We ran r2SCAN on an O atom (bonded to 1 In and 2 Ga; 3.15 Å from the defect) at an O vacancy (charge +2; the missing O was bonded to 1 In and 2 Ga; nearest metals In at 2.1 Å, Ga at 2.2 Å, Ga at 2.4 Å, Ga at 3.0 Å and Ga at 3.7 Å) in amorphous In-Ga oxide (In:Ga = 1:2) (remark: such values missed their lab check; a learned potential made the glass; includes a lasting rearrangement of the glass) and found that its quadrupole coupling C_Q of ¹⁷O is 4.89 MHz and its field-gradient asymmetry η is 0.36.
When interstitial O near the interface of SiO2 on the polar faces of 4H-SiC (model 3) (5.6 Å into the 4H-SiC from interface 1, the Si face, (0001), of 4H-SiC against SiO2, bonded to 1 C + 2 Si at charge +2, bonded to 4 Si at charge -2, Fermi level at the VBM of 4H-SiC, against O2 molecules) is calculated with r2SCAN (remark: one site in one model; its depth differs with its charge; not checked against measurements), the formation energy (charge +2) is 1.41 eV, the formation energy (charge +1) is 0.92 eV and the formation energy (charge -2) is 5.31 eV.